When the 193Ir Mössbauer spectrum of Ir₄Ba₃Ge₁₆ (space group I4/mmm, #139) is calculated with r²SCAN, the δ_IS (Ir, rel. to Ir metal) is 0.12 mm/s.
When the 193Ir Mössbauer spectrum of PtIrSc₂ (space group P4/mmm, #123) is calculated with r²SCAN, the δ_IS (Ir, rel. to Ir metal) is 1.41 mm/s.
When the 193Ir Mössbauer spectrum of AlIr₂ScLa (space group I4̄m2, #119) is calculated with r²SCAN, the δ_IS (Ir, rel. to Ir metal) is 2.04 mm/s.
We ran r²SCAN on the 193Ir Mössbauer spectrum of 6H-perovskite Ir₂LaBa₃O₉ and found that its δ_IS (Ir, rel. to Ir metal) is -0.31 mm/s.
When the 193Ir Mössbauer spectrum of ZnPtIr₂Sc₄ (space group R3̄m, #166) is calculated with r²SCAN, the δ_IS (Ir, rel. to Ir metal) is 1.75 mm/s.
When the 193Ir Mössbauer spectrum of ScMgIrCu (space group F-43m) is calculated with r²SCAN, the δ_IS (Ir, rel. to Ir metal) is 1.72 mm/s and the ΔE_Q(Ir) is 0.00 mm/s.
When the 193Ir Mössbauer spectrum of IrRh₂Fe (space group Cm, #8) is calculated with r²SCAN, the δ_IS (Ir, rel. to Ir metal) is 0.76 mm/s.
When the 193Ir Mössbauer spectrum of AuIrSr₆ (space group C2/m, #12) is calculated with r2SCAN+rVV10, the δ_IS (Ir, rel. to Ir metal) is 2.86 mm/s.
We ran r²SCAN on the 193Ir Mössbauer spectrum of PtIrCoTa (space group Pmmm, #47) and found that its δ_IS (Ir, rel. to Ir metal) is 0.65 mm/s.
We ran r²SCAN on the 193Ir Mössbauer spectrum of IrRhCr₂ (space group Pmm2, #25) and found that its δ_IS (Ir, rel. to Ir metal) is 1.20 mm/s.
When the 193Ir Mössbauer spectrum of IrTe₆Br₃ (space group R3̄c, #167) is calculated with r2SCAN+rVV10, the δ_IS (Ir, rel. to Ir metal) is -0.94 mm/s.
We ran r²SCAN on the 193Ir Mössbauer spectrum of IrZnBa₃O₆ (space group C2/c, #15) and found that its δ_IS (Ir, rel. to Ir metal) is -0.81 mm/s.
We ran r²SCAN on the 193Ir Mössbauer spectrum of IrLaPN (space group P4/nmm, #129) and found that its δ_IS (Ir, rel. to Ir metal) is -0.79 mm/s.
When the 193Ir Mössbauer spectrum of Sn₄CuIr (space group I4/mcm, #140) is calculated with r²SCAN, the δ_IS (Ir, rel. to Ir metal) is -0.91 mm/s.
We ran r²SCAN on the 193Ir Mössbauer spectrum of La2IrPtZn (space group P4/nmm) and found that its δ_IS (Ir, rel. to Ir metal) is 3.53 mm/s.
We ran r²SCAN on the 193Ir Mössbauer spectrum of Ga₄Pt₃IrLa₂ (space group P4̄m2, #115) and found that its δ_IS (Ir, rel. to Ir metal) is -0.23 mm/s.
When the 193Ir Mössbauer spectrum of IrTi₃Zr₂ (space group P6₃/mmc, #194) is calculated with r²SCAN, the δ_IS (Ir, rel. to Ir metal) is 2.38 mm/s.
We ran r²SCAN on the 193Ir Mössbauer spectrum of Ir₂Nd₅ (space group C2/c, #15) and found that its δ_IS (Ir, rel. to Ir metal) is 2.59 mm/s.
When the 193Ir Mössbauer spectrum of IrBaTl₂O₆ (space group Pmn2₁, #31) is calculated with r²SCAN, the δ_IS (Ir, rel. to Ir metal) is 0.00 mm/s.
We ran r²SCAN on the 193Ir Mössbauer spectrum of Ba7IrAu3 (space group Cm) and found that its δ_IS (Ir, rel. to Ir metal) is 2.76 mm/s.
When the 193Ir Mössbauer spectrum of Ir₂V₃Nb₃ (space group R32, #155) is calculated with r²SCAN, the δ_IS (Ir, rel. to Ir metal) is 1.99 mm/s.
When the 193Ir Mössbauer spectrum of IrY₃ (space group Pnma, #62) is calculated with r²SCAN, the δ_IS (Ir, rel. to Ir metal) is 2.64 mm/s.
We ran r²SCAN on the 193Ir Mössbauer spectrum of Ir₂Ba (space group P6/mmm, #191) and found that its δ_IS (Ir, rel. to Ir metal) is 2.70 mm/s.
When the 193Ir Mössbauer spectrum of IrRh₄La₇ (space group Cm, #8) is calculated with r²SCAN, the δ_IS (Ir, rel. to Ir metal) is 3.61 mm/s.